First-principles data

amorphous SiO2–P2O5 (89.5 mol% SiO2, 10.5 mol% P2O5); r²SCAN+rVV10 (remark: a learned potential made the glass; this method failed its lab check; its conductivities tend to be low); thermal conductivity (Allen-Feldman, 300 K) 0.849 W/m-K; thermal diffusivity at room temperature 0.505 mm²/s
amorphous B61C31N8 (at.%, 1.539 g/cm3); r²SCAN+rVV10 (remark: a learned potential made the glass; this method failed its lab check; its conductivities tend to be low); thermal conductivity (Allen-Feldman, 300 K) 1.13 W/m-K; thermal diffusivity at room temperature 0.696 mm²/s
amorphous SnO2-In2O3-Ga2O3 (molar ratio 68.4:17.1:14.5); r²SCAN+rVV10 (remark: a learned potential made the glass; this method failed its lab check; its conductivities tend to be low); thermal conductivity (Allen-Feldman, 300 K) 0.806 W/m-K; thermal diffusivity at room temperature 0.325 mm²/s
amorphous Si0.56Zr0.24Al0.2O1.63N0.18; r²SCAN+rVV10 (remark: a learned potential made the glass; this method failed its lab check; its conductivities tend to be low); thermal conductivity (Allen-Feldman, 300 K) 0.855 W/m-K; thermal diffusivity at room temperature 0.427 mm²/s
amorphous Hf70Al23Ta7 oxide; r²SCAN+rVV10 (remark: a learned potential made the glass; this method failed its lab check; its conductivities tend to be low); thermal conductivity (Allen-Feldman, 300 K) 0.817 W/m-K; thermal diffusivity at room temperature 0.329 mm²/s
amorphous Al2O3–Sc2O3–SiO2 (50 mol% Al2O3, 31.8 mol% Sc2O3, 18.2 mol% SiO2); r²SCAN+rVV10 (remark: a learned potential made the glass; this method failed its lab check; its conductivities tend to be low); thermal conductivity (Allen-Feldman, 300 K) 1.25 W/m-K; thermal diffusivity at room temperature 0.527 mm²/s
amorphous Sn80Si12Zn8 oxide; r²SCAN+rVV10 (remark: a learned potential made the glass; this method failed its lab check; its conductivities tend to be low); thermal conductivity (Allen-Feldman, 300 K) 0.738 W/m-K; thermal diffusivity at room temperature 0.307 mm²/s
amorphous Ge14Se36S50 (at.%); r²SCAN+rVV10 (remark: a learned potential made the glass; this method failed its lab check; its conductivities tend to be low); thermal conductivity (Allen-Feldman, 300 K) 0.134 W/m-K; thermal diffusivity at room temperature 0.102 mm²/s
amorphous HfO2–ZrO2–Al2O3 (57.8 mol% HfO2, 35.3 mol% ZrO2, 7 mol% Al2O3); r²SCAN+rVV10 (remark: a learned potential made the glass; this method failed its lab check; its conductivities tend to be low); thermal conductivity (Allen-Feldman, 300 K) 0.893 W/m-K; thermal diffusivity at room temperature 0.349 mm²/s
amorphous C51H28Si21 (2.037 g/cm3); r²SCAN+rVV10 (remark: a learned potential made the glass; the alloy has partly unmixed; this method failed its lab check; its conductivities tend to be low); thermal conductivity (Allen-Feldman, 300 K) 0.761 W/m-K; thermal diffusivity at room temperature 0.425 mm²/s
amorphous Ge27Si20Te53; r²SCAN+rVV10 (remark: a learned potential made the glass; this method failed its lab check; its conductivities tend to be low); thermal conductivity (Allen-Feldman, 300 K) 0.138 W/m-K; thermal diffusivity at room temperature 0.113 mm²/s
amorphous Ge13Sb14Te73 (at.%); r²SCAN+rVV10 (remark: a learned potential made the glass; this method failed its lab check; its conductivities tend to be low); thermal conductivity (Allen-Feldman, 300 K) 0.152 W/m-K; thermal diffusivity at room temperature 0.130 mm²/s
amorphous Ge23As35Se42 (at.%); r²SCAN+rVV10 (remark: a learned potential made the glass; this method failed its lab check; its conductivities tend to be low); thermal conductivity (Allen-Feldman, 300 K) 0.157 W/m-K; thermal diffusivity at room temperature 0.115 mm²/s
amorphous C71Si29 at 2.052 g/cm³; r²SCAN+rVV10 (remark: a learned potential made the glass; this method failed its lab check; its conductivities tend to be low); thermal conductivity (Allen-Feldman, 300 K) 0.946 W/m-K; thermal diffusivity at room temperature 0.577 mm²/s
amorphous Ge27Si37Te36 (at.%); r²SCAN+rVV10 (remark: a learned potential made the glass; this method failed its lab check; its conductivities tend to be low); thermal conductivity (Allen-Feldman, 300 K) 0.172 W/m-K; thermal diffusivity at room temperature 0.128 mm²/s
amorphous HfO2-SiO2-TiO2 (molar ratio 67:27:6); r²SCAN+rVV10 (remark: a learned potential made the glass; this method failed its lab check; its conductivities tend to be low); thermal conductivity (Allen-Feldman, 300 K) 0.689 W/m-K; thermal diffusivity at room temperature 0.299 mm²/s
amorphous In2O3–SiO2 (61.3 mol% In2O3, 38.7 mol% SiO2); r²SCAN+rVV10 (remark: a learned potential made the glass; this method failed its lab check; its conductivities tend to be low); thermal conductivity (Allen-Feldman, 300 K) 0.662 W/m-K; thermal diffusivity at room temperature 0.281 mm²/s
amorphous Ge26As28Te18Se28 (at.%); r²SCAN+rVV10 (remark: a learned potential made the glass; this method failed its lab check; its conductivities tend to be low); thermal conductivity (Allen-Feldman, 300 K) 0.146 W/m-K; thermal diffusivity at room temperature 0.108 mm²/s
amorphous PbO–La2O3–TeO2 (38.7 mol% PbO, 7.5 mol% La2O3, 53.8 mol% TeO2); r²SCAN+rVV10 (remark: a learned potential made the glass; this method failed its lab check; its conductivities tend to be low); thermal conductivity (Allen-Feldman, 300 K) 0.386 W/m-K; thermal diffusivity at room temperature 0.204 mm²/s
amorphous Ge17Si41Te42 (at.%); r²SCAN+rVV10 (remark: a learned potential made the glass; this method failed its lab check; its conductivities tend to be low); thermal conductivity (Allen-Feldman, 300 K) 0.162 W/m-K; thermal diffusivity at room temperature 0.126 mm²/s
amorphous Zn42Zr30In28 oxide; r²SCAN+rVV10 (remark: a learned potential made the glass; this method failed its lab check; its conductivities tend to be low); thermal conductivity (Allen-Feldman, 300 K) 0.861 W/m-K; thermal diffusivity at room temperature 0.334 mm²/s
amorphous Ge33Se37S30; r²SCAN+rVV10 (remark: a learned potential made the glass; this method failed its lab check; its conductivities tend to be low); thermal conductivity (Allen-Feldman, 300 K) 0.165 W/m-K; thermal diffusivity at room temperature 0.129 mm²/s
amorphous ZrO2–Y2O3 (95.3 mol% ZrO2, 4.7 mol% Y2O3); r²SCAN+rVV10 (remark: a learned potential made the glass; this method failed its lab check; its conductivities tend to be low); thermal conductivity (Allen-Feldman, 300 K) 1.08 W/m-K; thermal diffusivity at room temperature 0.420 mm²/s
amorphous Nb19Ti12Ta6Te63 oxide; r²SCAN+rVV10 (remark: a learned potential made the glass; this method failed its lab check; its conductivities tend to be low); thermal conductivity (Allen-Feldman, 300 K) 0.625 W/m-K; thermal diffusivity at room temperature 0.293 mm²/s